{"compound": "L12 Pd3Sn", "space_group": "No. 221", "method": "DFT-PBEsol", "isotropic shear modulus μ (Hill approximation) [GPa]": 67.60, "VRH-averaged elastic modulus E [GPa]": 180.2, "C11 [GPa]": 246.2, "C12 [GPa]": 146.2, "C44 [GPa]": 82.70, "VRH Poisson's ratio": 0.333}
{"compound": "PdAuSn4", "space_group": "No. 123", "method": "DFT-HSE06", "mean atomic volume [Å^3/atom]": 23.9}
{"compound": "ordered Mg0.2Zn0.8Se0.4Te0.6", "space_group": "No. 160", "system": "-2% uniaxial strain along [1-100]", "method": "DFT-PBEsol", "energy difference ΔE with respect to the unstrained lattice [meV/atom]": 2.045, "σ (uniaxial, tension positive) [GPa]": -1.211}
{"compound": "Ba2MnTeO6", "space_group": "Fm-3m", "system": "+1.5% biaxial strain in the (001) plane", "method": "DFT-HSE06", "remark": "not the ground state; without LO-TO splitting", "maximum zone-center phonon frequency (no LO-TO splitting) [1/cm]": 709}